Computed values

Within ωB97M-V/C-PCM//B3LYP-D4, the aqueous cleavage of the Si-O bond of Si(OSiH3)2(OH)-OSiH3 (a cluster model of SiO2) by water (helped by NH3) (3 further explicit waters, etchant at 1 mol/L, associative path) (remark: this method missed its lab check) is found to have a Gibbs free energy barrier at 25 °C (largest rise from the reactants or any preceding minimum) of 62.6 kJ/mol and a log10 of the Eyring rate constant per bond (s⁻¹) at 25 °C and 1 M etchant of 1.8. the cleavage of the Si–N bond by aqueous F⁻ in the Si(CH₂SiH₃)(OH)₂-NHSiH₃ cluster model of SiCN (plus 3 explicit H2O, etchant conc. 1 M, proceeding associatively) was studied in LC-ωPBE-D3(BJ)/SMD//B3LYP-D4 (remark: this method missed its lab check; ωB97M-V's Si-N barriers are far below those from measured etch rates), where its Gibbs free energy barrier at 25 °C (largest rise from the reactants or any preceding minimum) equals 85.6 kJ/mol and its log10 of the Eyring rate constant per bond (s⁻¹) at 25 °C and 1 M etchant equals -2.2. Within PBE0-D3(BJ)/SMD//B3LYP-D4, the aqueous cleavage of the Si-O bond of SiH2(OH)-OSiH3 (a cluster model of hydrogen silsesquioxane) by water (3 further explicit waters, in pure water, an alternative to the lowest path found, associative path) (remark: this method missed its lab check; the vibrations don't confirm a saddle) is found to have a Gibbs free energy barrier at 25 °C (largest rise from the reactants or any preceding minimum) of 77.4 kJ/mol. the aqueous cleavage of the Si-O bond of Si(OH)F2-OSiH3 (a cluster model of SiO2) by H2F3⁻ (3 further explicit waters, etchant at 1 mol/L, associative path) was studied in ωB97M-V/SMD//B3LYP-D4 (remark: this method missed its lab check), where its Gibbs free energy barrier at 25 °C (largest rise from the reactants or any preceding minimum) equals 27.3 kJ/mol and its log10 of the Eyring rate constant per bond (s⁻¹) at 25 °C and 1 M etchant equals 8.0. Within ωB97M-V/SMD//B3LYP-D4, the aqueous cleavage of the Ge-H bond of GeH(GeH3)2-H (a cluster model of germanium) by OH⁻ (4 further explicit waters, etchant at 1 mol/L, direct path with no adduct) (remark: this method missed its lab check; ωB97M-V's barriers for Ge and SiGe are far above those from measured etch rates) is found to have a Gibbs free energy barrier at 25 °C (largest rise from the reactants or any preceding minimum) of 119.5 kJ/mol, a log10 of the Eyring rate constant per bond (s⁻¹) at 25 °C and 1 M etchant of -8.1 and a log_10 of the per-bond second-order Eyring rate constant (M⁻¹ s⁻¹) at 25 °C in the dilute limit of -8.1. Within PBE0-D3(BJ)/SMD//B3LYP-D4, the aqueous cleavage of the Ge-Si bond of GeH-Si at a corner of a ten-atom cage cut from silicon and capped with H, as on a (111) face, with Si elsewhere (a cluster model of SiGe) by F⁻ (3 extra explicit H2O, [etchant] = 1 M, direct route, no adduct) (remark: this method missed its lab check; ωB97M-V's barriers for Ge and SiGe are far above those from measured etch rates) is found to have a Gibbs free energy barrier at 25 °C (largest rise from the reactants or any preceding minimum) of 177.6 kJ/mol and a log10 of the Eyring rate constant per bond (s⁻¹) at 25 °C and 1 M etchant of -18.3. the aqueous Ti(OH)₃-OTi(OH)₃ + H₂PO₄⁻ reaction (Ti–O cleavage, TiO₂ cluster model) (explicit solvation by 3 further H2O, 1 mol dm⁻³ etchant, mechanism in which the metal first coordinates the new ligand) was studied in ωB97M-V/C-PCM//B3LYP-D4 (remark: this method missed its lab check; the metal has fewer neighbors than in many solids, so may react far more easily than its film; the metal may hold too few waters; ωB97M-V's barriers on metals are below measured ones; forms with a further bridge, which can be much lower, were left out), where its Gibbs free energy barrier at 25 °C (largest rise from the reactants or any preceding minimum) equals 73.9 kJ/mol and its log10 of the Eyring rate constant per bond (s⁻¹) at 25 °C and 1 M etchant equals -0.2. Within LC-ωPBE-D3(BJ)/SMD//B3LYP-D4, the aqueous GaCl₂(H₂O)-NH₂ + OH⁻ reaction (Ga–N cleavage, GaN cluster model) (microsolvated by 3 additional H2O, c(etchant) = 1 mol/L, bond hydrolysis) (remark: this method missed its lab check; the metal has fewer neighbors than in many solids, so may react far more easily than its film; the metal may hold too few waters; ωB97M-V's barriers on metals are below measured ones) is found to have a Gibbs free energy barrier at 25 °C (largest rise from the reactants or any preceding minimum) of 27.0 kJ/mol and a log10 of the Eyring rate constant per bond (s⁻¹) at 25 °C and 1 M etchant of 8.1. aqueous-phase Ge–F bond cleavage in [GeF₄-F]⁻ by H2O with assistance from HF (3 added explicit waters, c(etchant) = 1 mol/L, associative path instead of the lowest path located) was studied in ωB97M-V/SMD//B3LYP-D4 (remark: this method missed its lab check), where its Gibbs free energy barrier at 25 °C (largest rise from the reactants or any preceding minimum) equals 80.7 kJ/mol. the aqueous-phase scission of the Si-O linkage by HF in the Si(CH₃)(OH)₂-OSi(OH)₃ cluster representing a low-κ SiCOH dielectric (3 added explicit waters, c(etchant) = 1 mol/L, associative path instead of the lowest path located) was studied in r2SCAN-D4/SMD//B3LYP-D4 (remark: this method missed its lab check), where its Gibbs free energy barrier at 25 °C (largest rise from the reactants or any preceding minimum) equals 66.9 kJ/mol. the aqueous cleavage of the Ti-O bond of Ti(OH)2F-OTi(OH)3 (a cluster model of TiO2) by OH⁻ (3 further explicit waters, etchant at 1 mol/L, hydrolysis) was studied in ωB97M-V/C-PCM//B3LYP-D4 (remark: this method missed its lab check; the metal has fewer neighbors than in many solids, so may react far more easily than its film; the metal may hold too few waters; ωB97M-V's barriers on metals are below measured ones; forms with a further bridge, which can be much lower, were left out), where its Gibbs free energy barrier at 25 °C (largest rise from the reactants or any preceding minimum) equals 40.4 kJ/mol and its log10 of the Eyring rate constant per bond (s⁻¹) at 25 °C and 1 M etchant equals 5.7. the aqueous Si(GeH₃)(OH)₂-GeH₃ + HF₂⁻ reaction (Si–Ge cleavage, SiGe cluster model) (no further explicit waters, etchant at 1 mol/L, associative path) was studied in DLPNO-CCSD(T)/CBS//B3LYP-D4 plus ωB97M-V/SMD solvation (remark: this method missed its lab check; with so few waters the separated reactants lie too high, so the etchant seems too reactive; ωB97M-V's barriers for Ge and SiGe are far above those from measured etch rates), where its Gibbs free energy barrier at 25 °C (largest rise from the reactants or any preceding minimum) equals 39.6 kJ/mol and its log10 of the Eyring rate constant per bond (s⁻¹) at 25 °C and 1 M etchant equals 5.9. Within ωB97M-V/C-PCM//B3LYP-D4, the cleavage of the Ge–Sn bond by aqueous F⁻ in the Ge(OH)₃-SnH₃ cluster model of GeSn (plus 3 explicit H2O, etchant conc. 1 M, proceeding associatively) (remark: this method missed its lab check) is found to have a Gibbs free energy barrier at 25 °C (largest rise from the reactants or any preceding minimum) of 78.6 kJ/mol and a log10 of the Eyring rate constant per bond (s⁻¹) at 25 °C and 1 M etchant of -1.0. Si-Si cleavage by aqueous HF/HCl in silicon modeled as the Si(OH)₃-SiH₃ cluster (3 extra explicit H2O, [preassociated etchant] = 1 M, associative mechanism) was studied in PBE0-D3(BJ)/SMD//B3LYP-D4 (remark: this method missed its lab check), where its Gibbs free energy barrier at 25 °C (largest rise from the reactants or any preceding minimum) equals 95.7 kJ/mol and its log10 of the per-bond transition state theory rate in s⁻¹ at 25 °C with 1 M preformed etchant complex equals -4.0. Within r2SCAN-D4/SMD//B3LYP-D4, the cleavage of the Si–C bond in Si(OH)₃-CH(SiH₃)₂ (model cluster for SiC or SiCO) by aqueous OH⁻ (plus 3 explicit H2O, etchant conc. 1 M, proceeding associatively) (remark: this method missed its lab check) is found to have a Gibbs free energy barrier at 25 °C (largest rise from the reactants or any preceding minimum) of 77.4 kJ/mol and a log10 of the Eyring rate constant per bond (s⁻¹) at 25 °C and 1 M etchant of -0.8. Within r2SCAN-D4/SMD//B3LYP-D4, hydrolysis of the Si–N bond in the silicon nitride cluster model Si(NH₂)(OH)₂-N(SiH₃)₂ by water in aqueous solution (associative reaction in pure water with 3 more waters included explicitly) (remark: this method missed its lab check; ωB97M-V's Si-N barriers are far below those from measured etch rates) is found to have a Gibbs free energy barrier at 25 °C (largest rise from the reactants or any preceding minimum) of 44.9 kJ/mol and a base-10 logarithm of the per-bond Eyring rate (s⁻¹) in neat water at 25 °C of 4.9. Within r2SCAN-D4/SMD//B3LYP-D4, the reaction of HF₂⁻(aq) with the low-k SiOCH model cluster Si(CH₃)₃-CH₃ that cleaves the Si–C bond (3 extra explicit H2O, [etchant] = 1 M, direct route, no adduct) (remark: this method missed its lab check; B3LYP-D4 and ωB97M-V disagree, so the saddle may be misplaced) is found to have a Gibbs free energy barrier at 25 °C (largest rise from the reactants or any preceding minimum) of 167.6 kJ/mol and a log10 of the Eyring rate constant per bond (s⁻¹) at 25 °C and 1 M etchant of -16.6. Within LC-ωPBE-D3(BJ)/SMD//B3LYP-D4, the cleavage of the Si–H bond in the Si(OSiH₃)₂(SiH₃)–H cluster model of native silicon oxide by HF₂⁻ in aqueous solution (plus 3 explicit H2O, etchant conc. 1 M, proceeding associatively) (remark: this method missed its lab check; a lower path may exist) is found to have a Gibbs free energy barrier at 25 °C (largest rise from the reactants or any preceding minimum) of 100.2 kJ/mol and a log10 of the Eyring rate constant per bond (s⁻¹) at 25 °C and 1 M etchant of -4.8. the reaction of H₃O⁺(aq) with the GaP model cluster Ga(OH)₂(H₂O)-PH₂ that hydrolyzes the Ga–P bond (no further explicit waters, etchant at 1 mol/L, hydrolysis) was studied in PBE0-D3(BJ)/SMD//B3LYP-D4 (remark: this method missed its lab check; the metal has fewer neighbors than in many solids, so may react far more easily than its film; the metal may hold too few waters; with so few waters the separated reactants lie too high, so the etchant seems too reactive; ωB97M-V's barriers on metals are below measured ones), where its Gibbs free energy barrier at 25 °C (largest rise from the reactants or any preceding minimum) equals 70.9 kJ/mol and its log10 of the Eyring rate constant per bond (s⁻¹) at 25 °C and 1 M etchant equals 0.4. hydrolytic cleavage of the silicon–oxygen bond of the SiO₂ model compound SiF₃-OSi(OH)₃ facilitated by aqueous H₃PO₄ (plus 3 explicit H2O, etchant conc. 1 M, proceeding associatively) was studied in PBE0-D3(BJ)/SMD//B3LYP-D4 (remark: this method missed its lab check), where its Gibbs free energy barrier at 25 °C (largest rise from the reactants or any preceding minimum) equals 43.5 kJ/mol and its log10 of the Eyring rate constant per bond (s⁻¹) at 25 °C and 1 M etchant equals 5.2. Within r2SCAN-D4/SMD//B3LYP-D4, the HF₂⁻-induced splitting of the Si–N bond of the water-solvated silicon nitride cluster Si(NH₂)F₂-N(SiH₃)₂ (plus 3 explicit H2O, etchant conc. 1 M, proceeding associatively) (remark: this method missed its lab check; probably overstates the barrier, as another protonated group would leave first; ωB97M-V's Si-N barriers are far below those from measured etch rates) is found to have an effective activation Gibbs energy at 25 °C (maximum rise above the lowest preceding minimum, reactants and off-path minima included) of 68.4 kJ/mol and a log10 of the Eyring rate constant per bond (s⁻¹) at 25 °C and 1 M etchant of 0.8. Within PBE0-D3(BJ)/SMD//B3LYP-D4, the aqueous cleavage of the Si-O bond of SiF3-OB(OH)2 (a cluster model of borosilicate glass) by acid hydrolysis with H3O⁺ (3 further explicit waters, etchant at 1 mol/L, associative path) (remark: this method missed its lab check; a lower path may exist; probably too high, as the hydronium must stay beside the bond) is found to have a Gibbs free energy barrier at 25 °C (largest rise from the reactants or any preceding minimum) of 71.6 kJ/mol and a log10 of the Eyring rate constant per bond (s⁻¹) at 25 °C and 1 M etchant of 0.2. Within r2SCAN-D4/SMD//B3LYP-D4, Si–Si scission by H2O(l) at SiH(OH)-Si in a Si(100) cluster model (edge site, H-terminated Si10 cage) (extra explicit H2O: 3, medium: pure water, mechanism: direct with no adduct) (remark: this method missed its lab check) is found to have a Gibbs free energy barrier at 25 °C (largest rise from the reactants or any preceding minimum) of 71.0 kJ/mol and a base-10 logarithm of the per-bond Eyring rate (s⁻¹) in neat water at 25 °C of 0.3. Within ωB97M-V/SMD//B3LYP-D4, Ge-Ge bond breaking by HF in aqueous germanium etching (cluster model Ge(GeH₃)₂(OH)-GeH₃) (3 extra explicit H2O, [etchant] = 1 M, direct route, no adduct) (remark: this method missed its lab check; ωB97M-V's barriers for Ge and SiGe are far above those from measured etch rates) is found to have a Gibbs free energy barrier at 25 °C (largest rise from the reactants or any preceding minimum) of 135.7 kJ/mol, a log10 of the Eyring rate constant per bond (s⁻¹) at 25 °C and 1 M etchant of -11.0 and a log_10 of the per-bond second-order Eyring rate constant (M⁻¹ s⁻¹) at 25 °C in the dilute limit of -11.0. the aqueous cleavage of the Si-N bond of SiH(OH)2-NHSiH3 (a cluster model of silicon nitride) by HF2⁻ (3 further explicit waters, etchant at 1 mol/L, an alternative to the lowest path found, associative path) was studied in ωB97M-V/C-PCM//B3LYP-D4 (remark: this method missed its lab check; ωB97M-V's Si-N barriers are far below those from measured etch rates), where its Gibbs free energy barrier at 25 °C (largest rise from the reactants or any preceding minimum) equals 70.7 kJ/mol. hydrolysis of the Si–N bond in the silicon nitride cluster model Si(NH₂)₃-N(SiH₃)₂ by water in aqueous solution (associative reaction in pure water with 3 more waters included explicitly) was studied in ωB97M-V/SMD//B3LYP-D4 (remark: this method missed its lab check; probably overstates the barrier, as another protonated group would leave first; ωB97M-V's Si-N barriers are far below those from measured etch rates), where its effective activation Gibbs energy at 25 °C (maximum rise above the lowest preceding minimum, reactants and off-path minima included) equals 89.5 kJ/mol and its base-10 logarithm of the per-bond Eyring rate (s⁻¹) in neat water at 25 °C equals -2.9. hydrolytic cleavage of the silicon–oxygen bond of the SiO₂ model compound Si(OH)₂F-OSiH₃ facilitated by aqueous H₂SO₄ (3 extra explicit H2O, [preassociated etchant] = 1 M, associative alternative to the lowest-energy path found) was studied in ωB97M-V/SMD//B3LYP-D4 (remark: this method missed its lab check), where its Gibbs free energy barrier at 25 °C (largest rise from the reactants or any preceding minimum) equals 65.6 kJ/mol. Within r2SCAN-D4/SMD//B3LYP-D4, NH₄⁺-assisted Ga–N cleavage by aqueous HF₂⁻ in the Ga(OH)₂(H₂O)-NHGa(OH)₂(H₂O) model of GaN (with 3 extra waters treated explicitly, 1 mol L⁻¹ preassembled etchant, metal first coordinates the incoming group) (remark: this method missed its lab check; the metal has fewer neighbors than in many solids, so may react far more easily than its film; the metal may hold too few waters; ωB97M-V's barriers on metals are below measured ones; forms with a further bridge, which can be much lower, were left out) is found to have an effective activation Gibbs energy at 25 °C (maximum rise above the lowest preceding minimum, reactants and off-path minima included) of 66.3 kJ/mol and a log10 of the per-bond transition state theory rate in s⁻¹ at 25 °C with 1 M preformed etchant complex of 1.2. Within ωB97M-V/C-PCM//B3LYP-D4, the aqueous cleavage of the In-N bond of [In(OH)3-NH2]⁻ (a cluster model of InN in an alkali) by HF2⁻ (3 further explicit waters, etchant at 1 mol/L, a path on which the metal first binds the new group) (remark: this method missed its lab check; continuum solvation is poor at so high a charge; the metal has fewer neighbors than in many solids, so may react far more easily than its film; the metal may hold too few waters; ωB97M-V's barriers on metals are below measured ones) is found to have a Gibbs free energy barrier at 25 °C (largest rise from the reactants or any preceding minimum) of 26.4 kJ/mol and a log10 of the Eyring rate constant per bond (s⁻¹) at 25 °C and 1 M etchant of 8.2. the rupture of the boron–oxygen bond of BF₂–OSi(OH)₃, a molecular model of borosilicate glass, through H₃O⁺-mediated acid hydrolysis in water (plus 3 explicit H2O, etchant conc. 1 M, proceeding associatively) was studied in ωB97M-V/SMD//B3LYP-D4 (remark: this method missed its lab check; rough, as its top isn't a saddle; a lower path may exist; probably too high, as the hydronium must stay beside the bond), where its Gibbs free energy barrier at 25 °C (largest rise from the reactants or any preceding minimum) equals 45.6 kJ/mol, its log10 of the Eyring rate constant per bond (s⁻¹) at 25 °C and 1 M etchant equals 4.8 and its log_10 of the per-bond second-order Eyring rate constant (M⁻¹ s⁻¹) at 25 °C in the dilute limit equals 4.8. the aqueous cleavage of the Si-Si bond of Si(OSiH3)3-SiH3 (a cluster model of silicon under its native oxide) by water (pure water, 3 explicit water molecules added, associative alternative to the lowest pathway identified) was studied in PBE0-D3(BJ)/SMD//B3LYP-D4 (remark: this method missed its lab check), where its Gibbs free energy barrier at 25 °C (largest rise from the reactants or any preceding minimum) equals 114.3 kJ/mol. Within PBE0-D3(BJ)/SMD//B3LYP-D4, Si-O bond hydrolysis (Al silicate cluster: Si(OH)₃-OAl(OH)₂(H₂O), acid: H₃O⁺, solvent: water) (3 added explicit waters, c(etchant) = 1 mol/L, associative path instead of the lowest path located) (remark: this method missed its lab check; the metal has fewer neighbors than in many solids, so may react far more easily than its film; the metal may hold too few waters; forms with a further bridge, which can be much lower, were left out) is found to have a Gibbs free energy barrier at 25 °C (largest rise from the reactants or any preceding minimum) of 82.5 kJ/mol.